Relaxed structures from a DFT study of O2 adsorbed on Ru(0001) precovered with 3.1 Me-amd per nm²

They can include metastable forms and reference structures, such as a clean host or a free molecule. Learned potentials proposed many of the starting structures, and made any amorphous part.

A slab (C20H45N10O2Ru100), relaxed in rev-vdW-DF2 with the first 50 atoms held:
177
Lattice="13.5531 0 0 -6.7765 11.7373 0 0 0 25" pbc="T T F"
Ru 0 1.565 6
Ru 2.711 1.565 6
Ru 5.421 1.565 6
Ru 8.132 1.565 6
Ru 10.842 1.565 6
Ru -1.355 3.912 6
Ru 1.355 3.912 6
Ru 4.066 3.912 6
Ru 6.777 3.912 6
Ru 9.487 3.912 6
Ru -2.711 6.26 6
Ru 0 6.26 6
Ru 2.711 6.26 6
Ru 5.421 6.26 6
Ru 8.132 6.26 6
Ru -4.066 8.607 6
Ru -1.355 8.607 6
Ru 1.355 8.607 6
Ru 4.066 8.607 6
Ru 6.776 8.607 6
Ru -5.421 10.955 6
Ru -2.711 10.955 6
Ru 0 10.955 6
Ru 2.711 10.955 6
Ru 5.421 10.955 6
Ru 1.355 0.782 8.138
Ru 4.066 0.782 8.138
Ru 6.777 0.782 8.138
Ru 9.487 0.782 8.138
Ru 12.198 0.782 8.138
Ru 0 3.13 8.138
Ru 2.711 3.13 8.138
Ru 5.421 3.13 8.138
Ru 8.132 3.13 8.138
Ru 10.843 3.13 8.138
Ru -1.355 5.477 8.138
Ru 1.355 5.477 8.138
Ru 4.066 5.477 8.138
Ru 6.777 5.477 8.138
Ru 9.487 5.477 8.138
Ru -2.711 7.825 8.138
Ru 0 7.825 8.138
Ru 2.711 7.825 8.138
Ru 5.421 7.825 8.138
Ru 8.132 7.825 8.138
Ru -4.066 10.172 8.138
Ru -1.355 10.172 8.138
Ru 1.355 10.172 8.138
Ru 4.066 10.172 8.138
Ru 6.777 10.172 8.138
Ru -0.005 1.569 10.287
Ru 2.708 1.558 10.262
Ru 5.431 1.556 10.279
Ru 8.133 1.55 10.273
Ru 10.853 1.564 10.285
Ru -1.351 3.906 10.275
Ru 1.36 3.915 10.265
Ru 4.073 3.898 10.255
Ru 6.76 3.917 10.256
Ru 9.502 3.917 10.278
Ru -2.708 6.24 10.298
Ru -0.001 6.255 10.285
Ru 2.715 6.264 10.268
Ru 5.428 6.261 10.274
Ru 8.133 6.263 10.274
Ru -4.071 8.604 10.264
Ru -1.345 8.596 10.276
Ru 1.361 8.605 10.283
Ru 4.07 8.596 10.271
Ru 6.77 8.613 10.277
Ru -5.427 10.957 10.27
Ru -2.707 10.96 10.266
Ru 0.004 10.954 10.288
Ru 2.702 10.958 10.26
Ru 5.428 10.966 10.273
Ru 1.369 0.76 12.315
Ru 9.486 0.787 12.318
Ru 2.726 3.126 12.277
Ru 5.423 3.139 12.296
Ru 8.145 3.095 12.286
Ru 10.81 3.124 12.319
Ru 1.39 5.456 12.306
Ru -2.736 7.831 12.345
Ru -1.405 10.141 12.344
Ru -4.016 10.182 12.349
Ru 1.37 10.178 12.317
Ru 4.064 10.203 12.295
Ru 6.781 10.198 12.314
Ru 4.073 0.816 12.391
Ru 6.771 0.776 12.415
Ru 12.198 0.81 12.437
Ru 0.038 3.121 12.385
Ru 4.081 5.427 12.375
Ru -1.33 5.486 12.401
Ru 6.822 5.472 12.356
Ru 9.421 5.466 12.374
Ru 0.032 7.805 12.372
Ru 2.768 7.825 12.363
Ru 5.372 7.849 12.367
Ru 8.082 7.848 12.368
O -2.708 9.83 14.055
N 8.081 5.416 14.241
N 4.085 7.803 14.242
H 7.659 3.34 14.328
O -2.742 8.361 14.272
H 3.708 9.878 14.33
N 0.021 7.684 14.439
N 4.213 0.809 14.478
N 6.54 0.784 14.506
N 12.192 1.204 14.519
N 0.198 2.925 14.465
N 4.173 5.503 14.466
N -1.277 5.756 14.477
N 7.974 7.727 14.451
H 2.143 1.073 14.633
H 11.215 3.963 14.644
H 1.426 4.627 14.568
H 1.26 9.364 14.55
H 8.57 1.201 14.7
H 4.105 3.424 14.672
H 7.548 9.759 14.7
H 10.449 0.097 14.75
C 8.058 4.15 14.982
C 8.124 6.555 15.022
C 4.231 6.686 15.03
C 4.092 9.064 14.982
C 5.366 0.676 15.142
C -0.494 2.012 15.147
C -0.741 6.806 15.105
C 1.06 3.819 15.226
C 0.525 8.829 15.181
C 2.982 0.716 15.254
C 7.752 0.801 15.318
C 4.368 4.308 15.276
C -2.095 4.844 15.261
C 7.951 8.918 15.291
H 5.1 9.35 15.321
C 11.242 0.513 15.382
H 9.046 3.834 15.351
H -0.286 9.542 15.424
H -4.016 11.411 15.547
H 1.946 3.296 15.62
H 5.422 4.192 15.578
H -3.042 5.321 15.554
H -4.581 9.193 15.604
H 1.281 11.529 15.651
H 7.352 4.176 15.832
H 3.398 9.058 15.843
H 4.928 11.419 15.945
H 10.77 1.2 16.11
H 0.533 4.296 16.072
H 1.045 8.539 16.115
H 3.015 1.343 16.164
H 7.655 1.45 16.208
H 3.741 4.308 16.184
H -1.585 4.484 16.174
H 7.315 8.785 16.185
C 8.359 6.476 16.513
C 4.464 6.844 16.514
C 5.329 0.38 16.627
C -0.309 1.87 16.644
C -0.973 7.035 16.583
H 5.138 7.686 16.722
H -1.267 8.081 16.749
H 8.73 5.498 16.833
H 9.096 7.239 16.807
H -2.255 11.406 16.848
H -0.405 0.82 16.948
H 0.678 2.224 16.959
H 4.901 5.941 16.951
H -1.765 6.399 16.986
H 3.517 7.05 17.042
H -0.508 11.677 16.976
H 7.432 6.683 17.075
H 5.142 1.291 17.223
H -1.065 2.444 17.208
H -0.055 6.848 17.166

A slab (C20H45N10O2Ru100), relaxed in rev-vdW-DF2 with the first 50 atoms held:
177
Lattice="13.5531 0 0 -6.7765 11.7373 0 0 0 25" pbc="T T F"
Ru 0 1.565 6
Ru 2.711 1.565 6
Ru 5.421 1.565 6
Ru 8.132 1.565 6
Ru 10.842 1.565 6
Ru -1.355 3.912 6
Ru 1.355 3.912 6
Ru 4.066 3.912 6
Ru 6.777 3.912 6
Ru 9.487 3.912 6
Ru -2.711 6.26 6
Ru 0 6.26 6
Ru 2.711 6.26 6
Ru 5.421 6.26 6
Ru 8.132 6.26 6
Ru -4.066 8.607 6
Ru -1.355 8.607 6
Ru 1.355 8.607 6
Ru 4.066 8.607 6
Ru 6.776 8.607 6
Ru -5.421 10.955 6
Ru -2.711 10.955 6
Ru 0 10.955 6
Ru 2.711 10.955 6
Ru 5.421 10.955 6
Ru 1.355 0.782 8.138
Ru 4.066 0.782 8.138
Ru 6.777 0.782 8.138
Ru 9.487 0.782 8.138
Ru 12.198 0.782 8.138
Ru 0 3.13 8.138
Ru 2.711 3.13 8.138
Ru 5.421 3.13 8.138
Ru 8.132 3.13 8.138
Ru 10.843 3.13 8.138
Ru -1.355 5.477 8.138
Ru 1.355 5.477 8.138
Ru 4.066 5.477 8.138
Ru 6.777 5.477 8.138
Ru 9.487 5.477 8.138
Ru -2.711 7.825 8.138
Ru 0 7.825 8.138
Ru 2.711 7.825 8.138
Ru 5.421 7.825 8.138
Ru 8.132 7.825 8.138
Ru -4.066 10.172 8.138
Ru -1.355 10.172 8.138
Ru 1.355 10.172 8.138
Ru 4.066 10.172 8.138
Ru 6.777 10.172 8.138
Ru 8.132 1.549 10.273
Ru -0.006 1.571 10.289
Ru 2.707 1.557 10.262
Ru 5.432 1.554 10.281
Ru 10.853 1.564 10.287
Ru -1.35 3.906 10.278
Ru 1.357 3.915 10.268
Ru 4.067 3.897 10.251
Ru 6.761 3.917 10.254
Ru 9.502 3.916 10.277
Ru -2.709 6.24 10.298
Ru 0 6.256 10.286
Ru 2.713 6.264 10.268
Ru 5.429 6.263 10.266
Ru 8.134 6.263 10.273
Ru -4.071 8.604 10.262
Ru -1.345 8.595 10.277
Ru 1.36 8.605 10.286
Ru 4.069 8.598 10.273
Ru 6.77 8.613 10.275
Ru -5.429 10.958 10.268
Ru -2.708 10.96 10.265
Ru 0.003 10.954 10.29
Ru 2.703 10.957 10.262
Ru 5.426 10.965 10.273
Ru 1.368 0.761 12.315
Ru 9.485 0.786 12.319
Ru 2.721 3.127 12.279
Ru 5.418 3.135 12.295
Ru 8.145 3.095 12.284
Ru 10.807 3.124 12.32
Ru 1.389 5.456 12.309
Ru 6.825 5.477 12.35
Ru -2.739 7.833 12.346
Ru -1.408 10.143 12.344
Ru -4.018 10.184 12.347
Ru 1.375 10.178 12.321
Ru 4.05 10.203 12.297
Ru 6.783 10.197 12.31
Ru 4.071 0.817 12.39
Ru 6.771 0.775 12.417
Ru 12.197 0.809 12.438
Ru 0.035 3.123 12.396
Ru 4.089 5.428 12.351
Ru -1.334 5.487 12.401
Ru 9.42 5.466 12.374
Ru 0.029 7.804 12.377
Ru 2.765 7.838 12.37
Ru 5.369 7.83 12.362
Ru 8.082 7.849 12.364
O -2.719 9.838 14.055
N 8.044 5.422 14.244
H 7.7 3.328 14.328
N 4.15 7.761 14.258
O -2.756 8.37 14.272
N 4.227 5.46 14.425
N -0.001 7.679 14.446
N 7.956 7.736 14.444
H 4.525 9.826 14.354
N 4.207 0.822 14.476
N 6.535 0.781 14.507
N 12.182 1.192 14.524
N 0.163 2.94 14.487
N -1.321 5.766 14.476
H 2.14 1.117 14.63
H 5.301 3.689 14.637
H 11.14 3.989 14.636
H 1.41 4.627 14.589
H 1.248 9.35 14.57
H 10.481 0.008 14.737
H 8.569 1.181 14.705
H 7.503 9.765 14.675
C 7.996 4.165 15
C 4.115 6.622 15.027
C 8.068 6.564 15.022
C 4.214 9.003 15.029
C 5.358 0.68 15.141
H 3.607 3.552 15.097
C 4.472 4.229 15.145
C -0.785 6.815 15.106
C 2.973 0.74 15.249
C -0.536 2.024 15.162
C -2.168 4.872 15.25
C 0.49 8.83 15.188
C 7.745 0.789 15.321
C 0.979 3.865 15.263
C 7.91 8.932 15.275
C 11.246 0.467 15.376
H -0.322 9.552 15.395
H 8.959 3.89 15.46
H 10.439 5.367 15.519
H 3.256 9.289 15.494
H -4.041 11.436 15.531
H -4.627 9.22 15.594
H 1.266 11.514 15.656
H 1.82 3.356 15.765
H 7.213 4.179 15.779
H 5 8.967 15.805
H 0.396 4.398 16.034
H 4.96 11.399 15.955
H 10.733 1.137 16.09
H 0.976 8.55 16.143
H 3.012 1.359 16.165
H 7.652 1.44 16.211
H 4.771 4.383 16.196
H -1.684 4.511 16.175
H 7.266 8.8 16.162
C 8.222 6.479 16.524
C 3.893 6.731 16.517
C 5.316 0.38 16.626
C -1.046 7.06 16.577
C -0.396 1.907 16.666
H 3.136 7.501 16.725
H -1.342 8.108 16.724
H -2.271 11.409 16.841
H 8.629 5.518 16.851
H 3.535 5.785 16.937
H 8.892 7.276 16.876
H -0.421 0.853 16.975
H 0.543 2.341 17.022
H -1.847 6.43 16.971
H 7.25 6.616 17.029
H -0.524 11.672 16.976
H 4.808 7.027 17.058
H 5.131 1.29 17.224
H -1.22 2.418 17.192
H -0.14 6.878 17.18

A slab (C20H45N10O2Ru100), relaxed in rev-vdW-DF2 with the first 50 atoms held:
177
Lattice="13.5531 0 0 -6.7765 11.7373 0 0 0 25" pbc="T T F"
Ru 0 1.565 6
Ru 2.711 1.565 6
Ru 5.421 1.565 6
Ru 8.132 1.565 6
Ru 10.842 1.565 6
Ru -1.355 3.912 6
Ru 1.355 3.912 6
Ru 4.066 3.912 6
Ru 6.777 3.912 6
Ru 9.487 3.912 6
Ru -2.711 6.26 6
Ru 0 6.26 6
Ru 2.711 6.26 6
Ru 5.421 6.26 6
Ru 8.132 6.26 6
Ru -4.066 8.607 6
Ru -1.355 8.607 6
Ru 1.355 8.607 6
Ru 4.066 8.607 6
Ru 6.776 8.607 6
Ru -5.421 10.955 6
Ru -2.711 10.955 6
Ru 0 10.955 6
Ru 2.711 10.955 6
Ru 5.421 10.955 6
Ru 1.355 0.782 8.138
Ru 4.066 0.782 8.138
Ru 6.777 0.782 8.138
Ru 9.487 0.782 8.138
Ru 12.198 0.782 8.138
Ru 0 3.13 8.138
Ru 2.711 3.13 8.138
Ru 5.421 3.13 8.138
Ru 8.132 3.13 8.138
Ru 10.843 3.13 8.138
Ru -1.355 5.477 8.138
Ru 1.355 5.477 8.138
Ru 4.066 5.477 8.138
Ru 6.777 5.477 8.138
Ru 9.487 5.477 8.138
Ru -2.711 7.825 8.138
Ru 0 7.825 8.138
Ru 2.711 7.825 8.138
Ru 5.421 7.825 8.138
Ru 8.132 7.825 8.138
Ru -4.066 10.172 8.138
Ru -1.355 10.172 8.138
Ru 1.355 10.172 8.138
Ru 4.066 10.172 8.138
Ru 6.777 10.172 8.138
Ru 8.132 1.549 10.273
Ru -0.006 1.571 10.289
Ru 2.707 1.557 10.262
Ru 5.432 1.554 10.281
Ru 10.853 1.564 10.287
Ru -1.35 3.905 10.277
Ru 1.357 3.915 10.268
Ru 4.067 3.897 10.251
Ru 6.761 3.917 10.254
Ru 9.502 3.916 10.277
Ru -2.709 6.24 10.298
Ru 0 6.256 10.286
Ru 2.713 6.264 10.268
Ru 5.429 6.263 10.266
Ru 8.134 6.263 10.273
Ru -4.071 8.604 10.262
Ru -1.345 8.595 10.277
Ru 1.36 8.605 10.287
Ru 4.069 8.598 10.273
Ru 6.77 8.613 10.275
Ru -5.429 10.958 10.268
Ru -2.707 10.96 10.265
Ru 0.003 10.954 10.29
Ru 2.703 10.957 10.262
Ru 5.426 10.965 10.273
Ru 1.368 0.76 12.315
Ru 9.485 0.785 12.319
Ru 2.721 3.127 12.279
Ru 5.418 3.135 12.294
Ru 8.145 3.095 12.284
Ru 10.807 3.124 12.32
Ru 1.389 5.456 12.309
Ru 6.825 5.477 12.349
Ru -2.739 7.833 12.346
Ru -1.408 10.142 12.345
Ru -4.018 10.184 12.347
Ru 1.375 10.178 12.321
Ru 4.05 10.203 12.297
Ru 6.783 10.197 12.31
Ru 4.071 0.817 12.39
Ru 6.77 0.775 12.417
Ru 12.198 0.808 12.439
Ru 0.035 3.123 12.396
Ru 4.089 5.428 12.351
Ru -1.334 5.487 12.401
Ru 9.42 5.466 12.374
Ru 0.029 7.804 12.377
Ru 2.765 7.838 12.37
Ru 5.369 7.83 12.362
Ru 8.082 7.848 12.365
O -2.718 9.837 14.054
N 8.044 5.42 14.244
H 7.699 3.326 14.325
N 4.15 7.759 14.259
O -2.755 8.37 14.271
N 4.226 5.458 14.424
N 0 7.677 14.446
N 7.958 7.734 14.445
H 4.523 9.824 14.355
N 4.207 0.821 14.476
N 6.534 0.78 14.507
N 12.184 1.19 14.524
N 0.163 2.939 14.486
N -1.322 5.765 14.475
H 2.14 1.117 14.63
H 5.302 3.688 14.636
H 11.146 3.984 14.639
H 1.399 4.633 14.593
H 1.261 9.337 14.572
H 10.479 0.01 14.738
H 8.569 1.179 14.705
H 7.511 9.765 14.678
C 7.995 4.163 14.998
C 4.117 6.619 15.027
C 8.068 6.562 15.022
C 4.217 9 15.03
C 5.357 0.677 15.141
H 3.606 3.547 15.085
C 4.47 4.224 15.141
C -0.787 6.814 15.105
C 2.973 0.739 15.248
C -0.534 2.022 15.162
C -2.169 4.872 15.25
C 0.499 8.823 15.189
C 7.745 0.787 15.321
C 0.976 3.865 15.264
C 7.915 8.929 15.277
C 11.248 0.464 15.376
H -0.308 9.551 15.397
H 8.958 3.887 15.458
H 10.434 5.364 15.511
H 3.261 9.285 15.502
H -4.042 11.435 15.53
H -4.621 9.214 15.597
H 1.266 11.512 15.655
H 1.822 3.358 15.76
H 7.212 4.176 15.777
H 5.007 8.964 15.803
H 0.393 4.388 16.042
H 4.96 11.392 15.95
H 10.74 1.134 16.095
H 0.982 8.538 16.144
H 3.012 1.356 16.166
H 7.652 1.438 16.211
H 4.762 4.374 16.195
H -1.688 4.519 16.18
H 7.27 8.798 16.163
C 8.223 6.476 16.524
C 3.901 6.727 16.518
C 5.314 0.372 16.624
C -1.049 7.057 16.576
C -0.389 1.906 16.665
H 3.15 7.5 16.732
H -1.301 8.114 16.735
H -2.265 11.389 16.833
H 8.624 5.512 16.851
H 3.539 5.782 16.938
H 8.899 7.268 16.875
H -0.453 0.857 16.982
H 0.57 2.305 17.01
H -1.881 6.458 16.955
H 7.253 6.622 17.03
H -0.522 11.675 16.977
H 4.82 7.016 17.056
H 5.113 1.277 17.224
H -1.187 2.455 17.195
H -0.157 6.828 17.186
